Simulation summary

| compound | space group | experiment | functional | result |
|---|---|---|---|---|
| In2S3 | Cc | In2S3 (β, tetragonal, spinel type, I41/amd): smallest direct gap = 2.03 eV | r²SCAN+rVV10 | calculated least direct gap 1.51 eV |
| rutile-type zirconia | - | - | HSE06 | net magnetic moment 0.0 μB per atom |